Computed values

Within r2SCAN+U, Ni<sub>4</sub>TiGeO<sub>8</sub> (F-43m) is found to have a crystal density of 5.62 g cm⁻³ and a decomposition energy ΔE<sub>d</sub> (compound minus competing phases) of 2 meV/atom.
CaMnPF (P4/nmm) was studied in r2SCAN, where its crystal density equals 3.68 g cm⁻³, its decomposition energy ΔE<sub>d</sub> (compound minus competing phases) equals -10 meV/atom and its cohesive energy E<sub>c</sub> equals 4.62 eV per atom.
Within r2SCAN, Sr<sub>4</sub>Cd<sub>2</sub>N (I4<sub>1</sub>/amd) is found to have a crystal density of 4.57 g cm⁻³, a decomposition energy ΔE<sub>d</sub> (compound minus competing phases) of 28 meV/atom, a cohesive energy E<sub>c</sub> of 2.47 eV per atom and a D(E<sub>F</sub>) of 0.46 per eV per atom.
calcite-type cadmium(II) carbonate was studied in r2SCAN+rVV10, where its crystal density equals 5.05 g cm⁻³, its decomposition energy ΔE<sub>d</sub> (compound minus competing phases) equals -192 meV/atom and its cohesive energy E<sub>c</sub> equals 5.06 eV per atom. As measured, CdCO3 (R-3c) has a density of 5.024 g/cm³ (otavite, X-ray cell).